the reaction Cu(acac)2(g) + SiH4(g) → Cu(s) + SiH3OC(CH3)(CHC(CH3)(O))(g) + CH3CHCH2(g) + 1/2 C2H4(g) + CO2(g) (acac: acetylacetonate) was studied in RPBE//rev-vdW-DF2 (remark: this method missed its lab check, putting depositions too far uphill), where its electronic contribution to the reaction energy equals -0.94 eV, its Gibbs free energy of reaction at 200 °C and 1 bar partial pressure of each gas equals -2.13 eV, its Gibbs free energy of reaction at 300 °C and 1 bar partial pressure of each gas equals -2.38 eV and its Gibbs free energy of reaction at 400 °C and 1 bar partial pressure of each gas equals -2.62 eV.
Within HSE06-D3(BJ)//r2SCAN+rVV10, the reaction Ga(CH3)3(g) → Ga(CH3)2* + CH3* (dissociative adsorption; Ga(CH3)2 goes to the Sb atom and CH3 to the Ga atom) at two bonded surface atoms (bare Ga and bare Sb) on clean GaAs (110) (1.35 nm² surface cell) (remark: r2SCAN+rVV10 missed its lab check on barriers) is found to have an activation barrier relative to the adsorbed state of 0.24 eV, a transition-state energy relative to the separated reactants of -0.79 eV, an activation energy for the back reaction of 0.65 eV and an energetic span δE, max(E_j − E_i) with state j after state i of 0.24 eV.
Within r2SCAN-D4/SMD//B3LYP-D4, the aqueous cleavage of the Si-O bond of Si(NH2)3-OSiH3 (a cluster model of silicon oxynitride) by HF with HCl (3 further explicit waters, etchant at 1 mol/L, its parts already together, associative path) (remark: this method missed its lab check; in ωB97M-V/SMD it lies below a neighboring minimum, so is no barrier from that side) is found to have a Gibbs energy ΔG of transition state 3 (hydrogen transfer step) with respect to infinitely separated reactants at 25 °C of -91.3 kJ/mol and a Gibbs free energy of the fifth transition state (Si–O bond cleavage) relative to the separated reactants at 25 °C of -68.8 kJ/mol.
Pca21-phase Hf0.5Zr0.5O2 doped with 6.25% Gd and 3.12% Ti (cation-site basis) and containing 1.56% compensating O vacancies (O-site basis) (zero external stress, random alloy modelled by one Zr15Hf14Gd2TiO63 SQS) was studied in DFT (LDA), where its average clamped static dielectric constant equals 24.6, its clamped static relative permittivity along a (long axis) equals 20.7, its ε_22^S (static) equals 25.6 and its clamped static relative permittivity along the polar axis c equals 27.4.